[RPBE at r²SCAN's lattice] monoclinic gallium sesquioxide, carbon–vacancy complex (C_O–V_O), charge +2, at a 3-fold site of O and a 4-fold site of O, C1 symmetry, local vibrational mode: the only one (remark: its lab check passed, but had no case like this; the structure may be metastable in r2SCAN; may lie within the host's longitudinal optical band): harmonic wavenumber = 819 cm-1
[PBEsol ΔSCF on r²SCAN+rVV10 geometries] bare Mo(110) slab, N atom (bonded to 2 C and Zr, and to Mo of the surface; one of 3 alike) of intact adsorbed Zr(NMe2)4, adsorbed at a surface density of 0.89 × 10¹⁴ per cm² (remark: not checked against measurements): core-level N 1s binding-energy shift (relative to N bonded to 2 C and Zr in gaseous Zr(NMe2)4, after adding the adsorbate-free surface's work function) = 0.51 eV
[r²SCAN+rVV10 on rescaled PBEsol geometries] Rh (Fm-3m), adsorbed atomic O on the (111) surface, unreconstructed, with the B step (close-packed, with a triangular microfacet), on the vicinal (332) surface with terraces 12.3 Å wide, one O per 8.0 Å of step, with O at the step, in an fcc hollow, bonded to 2 Rh of the step's edge and 1 Rh of the terrace (remark: not checked against measurements; run without spin, though the metal is nearly magnetic): energy relative to its best terrace site = -0.15 eV
[HSE06] lanthanum nickel silicide (LaNi2Si) (R-3m), crystal structure from r2SCAN: ballistic conductance per area (across the (0001) plane) = 0.368 ×10¹⁵ S/m², ballistic conductance per area (across the (10-10) plane) = 0.734 ×10¹⁵ S/m², ballistic conductance per area (across the (11-20) plane) = 0.717 ×10¹⁵ S/m², ballistic conductance per area (across the (10-11) plane) = 0.734 ×10¹⁵ S/m²
[r2SCAN] amorphous InGaZnO4, H atom (neighbours Ga at 1.70 Å (which has 4 O), In at 2.00 Å (4 O); nearest O at 2.57 and 2.75 Å) at an O vacancy holding one H (charge +1; as H on metal; the missing O was bonded to 2 In and 1 Ga; nearest metals Ga at 1.9 Å, In at 2.1 Å, In at 2.7 Å, In at 3.5 Å and In at 3.6 Å) (remark: such values missed their lab check, which had only other elements; a learned potential made the glass): quadrupole coupling C_Q of ²H = 0.043 MHz, field-gradient asymmetry η = 0.69
[LC-ωPBE-D3(BJ)/SMD//B3LYP-D4 with no outer waters and a literature proton hydration energy] aqueous half-reaction [Fe(C6H5O7)(H2O)3] + e⁻ ⇌ [Fe(C6H5O7)(H2O)3]⁻, ligand, in any protonation state: citrate (remark: the same calculation in ωB97M-V/SMD missed its lab check; the method's mean absolute error on like measurements is 0.44 V): standard reduction potential vs SHE = 0.72 V
[r²SCAN+rVV10] tetragonal (P42/nmc) Hf0.5Zr0.5O2 with In on 12.5% of the cation sites and Nb on 12.5% of the cation sites, stress-free, one quasi-random Hf12Zr12In4Nb4O64 cell: effective coordination number of Nb = 5.0, mean bond length of Nb = 1.960 Å, effective coordination number of O = 3.0, mean bond length of O = 2.111 Å
[PBE0-D3(BJ)] gaseous GaCl(NH2)2: Ga-Cl distance (centre to ligand) = 2.136 Å, Ga-N distance (centre to ligand) = 1.798 Å, intrinsic atomic orbital charge on the central Ga = 0.99 e, Bader charge on the central Ga = 1.67 e
[LAK on r²SCAN geometries] amorphous In-Ga-Zn oxide (In:Ga:Zn = 2:1:1), O atom (bonded to 2 In and 1 Zn; 2.90 Å from the defect) at an O vacancy holding two H (charge 0; as two H on metals; the missing O was bonded to 2 Ga and 1 Zn; nearest metals Ga at 1.9 Å, Zn at 1.9 Å, Ga at 2.2 Å, Ga at 2.8 Å and In at 3.6 Å) (remark: such values missed their lab check; a learned potential made the glass; includes a lasting rearrangement of the glass): quadrupole coupling C_Q of ¹⁷O = 5.21 MHz
[r2SCAN] amorphous gallium-zinc oxide (1:1 Ga:Zn), O atom (bonded to 2 Ga and 1 Zn; 2.25 Å from the defect) at an O vacancy (charge +2; the missing O was bonded to 2 Ga and 2 Zn; nearest metals Ga at 1.8 Å, Ga at 2.4 Å, Zn at 2.5 Å, Zn at 2.8 Å and Zn at 2.8 Å) (remark: such values missed their lab check; a learned potential made the glass; includes a lasting rearrangement of the glass): quadrupole coupling C_Q of ¹⁷O = 6.58 MHz, field-gradient asymmetry η = 0.52
[ωB97M-V//ωB97X-D3(BJ)] gaseous GaFCl2, name: dichlorofluorogallium: vertical ionization energy = 12.34 eV
[optB88-vdW//rev-vdW-DF2] reaction cyclo[C(CH3)(SiH2)CHCHCHCH]* → (MeCp)* + SiH2* on Sc/Si-terminated ScSi(010) (axes c < a < b) (remark: not checked against measurements; the program warned about an electronic state): reaction energy (each species adsorbed separately) = -1.18 eV
[r²SCAN+rVV10] hydrogenated silicon nitride glass (SiN:H, H atomic fraction 20%) represented by Si44N62H26, reaction Si-N + H2 → Si-H + H-N of one molecule with one Si-N bond, on average for 3 bonds taken as representative (remark: this method missed its lab check on reaction energies; the glass is a bond-switching model; at some sites the attacked bond doesn't fully break): reaction energy (from the free gas and the empty glass, negative if favourable) = 1.69 eV
[HSE06 on r²SCAN+rVV10 geometries] rocksalt-structured AlN with substitutional Ga at a cation fraction of 33.3%, cell and ions relaxed to zero stress, single Al32Ga16N48 SQS cell (remark: this method missed its lab check): theoretical band gap (counting any defect levels) = 4.13 eV
[ωB97X-D3(BJ)] gaseous AlCl3(C2H4)⁻, doublet, anion of: trichloro(ethylene)aluminium: zero-point energy = 1.500 eV
[HSE06 on r²SCAN+rVV10 geometries] Sc-doped wurtzite GaN with Sc on 41.7% of cation sites, (0001) film with ε_xx = ε_yy = +3% in the film plane, one Ga28Sc20N48 SQS supercell, all dipoles reversed together via the layered hexagonal structure: theoretical band gap (at the transition state) = 2.89 eV
[optB88-vdW//r²SCAN+rVV10] clean TiSi2(001) with the C54 structure, reaction [C5H4N]* + HfCl4 → Cl* + [C5H4N]HfCl3* at a full inhibitor layer of pyridine (bound by pyridine → C5H4N* + H*; 3.8 per nm²), less one molecule per cell,, lateral cell area: 1.57 nm² (remark: not checked against measurements; the slab has a lower form): reaction energy (from the separated reactants to the adsorbed products) = -0.12 eV
[r²SCAN with semicore states] amorphous indium-zinc oxide (1:2 In:Zn), Zn atom (bonded to 4 O at 1.94 to 2.03 Å) (the higher in coupling of 2 such), pristine structure from quench run 2 (remark: such values missed their lab check; a learned potential made the glass): quadrupole coupling C_Q of ⁶⁷Zn = 11.5 MHz
[scalar-relativistic ωB97M-V] single gas-phase pair of neutral F and Si atoms, vs. E_cm, classical scattering on the repulsive part of V(r), lowest state found (remark: not checked against measurements): momentum-transfer cross section (at 100 eV) = 2.08 Å², momentum-transfer cross section (at 300 eV) = 1.17 Å², momentum-transfer cross section (at 1000 eV) = 0.478 Å², momentum-transfer cross section (at 3000 eV) = 0.191 Å²
[r²SCAN + T-matrix] zinc blende aluminium arsenide (F-43m), tin replacing arsenic (Sn_As), charge state -1 (remark: not checked against measurements; the defect's scattering is probably a little low; a weak resonance can come from the cell's size): resonant phonon-scattering frequency = 2.2 THz
[rev-vdW-DF2] H2S adsorbate on the Ti-terminated face of bare TiN(111), coverage 1.08 per nm², reacted: split into S (on Ti) and 2 × H (on Ti), 2 S-H bonds opened (remark: the same calculation in r2SCAN+rVV10 missed its lab check; other products may be lower): reactive adsorption energy from the gas (negative if exothermic) = -6.29 eV
[r²SCAN+rVV10] Q³ α-cristobalite SiO2(101) surface (4.9 SiOH nm⁻²), band of the skeletal bend at N bonded to two C and Hf (mixed with the skeletal bend at Hf bonded to three N and two O; the lower in wavenumber of 2 such; 2 modes per cell) at the reacting site after the step O-H* + Hf(NEtMe)4 → O-Hf(NEtMe)3* + HNEtMe, lateral cell size 1.6 nm² (remark: the product may have lower forms; less sure, as it couples to atoms that were held): share of the named motion in the band = 44 %
[r2SCAN] Mo self-diffusion along the coincidence interface of Mo(110) with Ti-terminated TiN(111), 14:13 lattice match, 0.8° rotation, strains of 0.2% and -2.7% in TiN (remark: this method missed its lab check; an idealized interface): migration barrier of the Mo vacancy (along [-111]) = 0.98 eV, migration barrier of the Mo vacancy (along [1-12]) = 0.98 eV, migration barrier of the Mo self-interstitial (along [-111]) = 0.36 eV, migration barrier of the Mo self-interstitial (along [1-12]) = 0.36 eV
[ωB97M-V//ωB97X-D3(BJ)] gaseous FeCp(SiH3)(CO)⁻, doublet, anion of: carbonyl(cyclopentadienyl)(silyl)iron: electronic energy of the quartet relative to the doublet = 0.49 eV
[HSE06 on r²SCAN geometries] β-Ga2O3 (C2/m) with 4.17% Sb occupancy of the Ga sublattice (N_Sb = 1.6×10²¹ cm⁻³), neutral impurity under periodic boundary conditions, site surrounded by 6 O, site-symmetry group m (C_s), cell held at the undoped r2SCAN lattice, without spin-orbit coupling (remark: not checked against measurements; another form is close in energy, and other methods may prefer it): theoretical mean energy of the Sb s level in the gap (above the valence band edge) = 2.72 eV, theoretical bottom of the Sb s level in the gap (above the valence band edge) = 2.65 eV, theoretical top of the Sb s level in the gap (above the valence band edge) = 2.80 eV, filling of the Sb s level in the gap = 100 %, share on Sb of the Sb s level in the gap = 36 %
[PBE0-D3(BJ)//ωB97X-D3(BJ)] the reactant complex of the gas-phase oxidative addition CuCp + Si2H6 → Cu(SiH3)2Cp, singlet (remark: not checked against measurements): enthalpy at 298 K relative to the separated reactants = -123.4 kJ/mol
[r2SCAN] single N-for-O substitution in an amorphous oxide with cation composition In:Ga:Zn = 2:1:3, charge state 0, N–Zn bond length 1.91 Å, N–In bond lengths 2.08 and 2.14 Å (remark: a learned potential made the glass): Bader charge of that N = -1.12 e
[rev-vdW-DF2] reaction Zn(C2H5)(dmap)* → Zn(dmap)* + C2H5* on Ni(111), dmap: 1-dimethylamino-2-propoxide: Zn-C distance in the transition state (breaking bond) = 2.18 Å, magnitude of the transition state's imaginary frequency (rigid slab) = 53 cm-1, net Bader charge on the adsorbate in the transition state = -0.11 e, zero-point correction to the forward barrier = -0.03 eV
[HSE06] yttrium nickel germanide (YNiGe3) (Cmmm), at the r2SCAN equilibrium geometry, lattice constants ordered a < c < b: ballistic conductance per area (across the (111) plane) = 0.394 ×10¹⁵ S/m²
[harmonic transition-state theory on optB88-vdW//rev-vdW-DF2] dissociation of Mo(NH2)F2* into MoF2* and NH2* on Mo/N-terminated β-Mo2N(001) (remark: the same calculation in rev-vdW-DF2 missed its lab check on barriers): log10 of the forward rate constant in s⁻¹ (200 °C) = 5.2, log10 of the forward rate constant in s⁻¹ (300 °C) = 6.6, log10 of the forward rate constant in s⁻¹ (400 °C) = 7.5, log10 of the backward rate constant in s⁻¹ (300 °C, per site at unit coverages) = 8.6
[transition-state theory with Eckart tunneling on PBE0-D3(BJ)//ωB97X-D3(BJ)] gas-phase reaction Hf(CH3O)3Cp + SiF(OH)(OSiH3)2 → Hf(OSiF(OSiH3)2)(CH3O)3 + CpH, second reactant: a molecular model of a silanol beside a fluoride; surface modeled: silica (remark: not checked against measurements): log10 of the rate constant in cm³ molecule⁻¹ s⁻¹ (100 °C, high-pressure limit) = -21.4, log10 of the rate constant in cm³ molecule⁻¹ s⁻¹ (200 °C, high-pressure limit) = -20.9, log10 of the rate constant in cm³ molecule⁻¹ s⁻¹ (300 °C, high-pressure limit) = -20.4, log10 of the rate constant in cm³ molecule⁻¹ s⁻¹ (400 °C, high-pressure limit) = -20.1
[ωB97M-V//ωB97X-D3(BJ)] gas-phase dissociative electron attachment e⁻ + SnCp(OH) → Sn(OH) + Cp⁻ (remark: not checked against measurements): thermochemical threshold energy at 0 K = 0.86 eV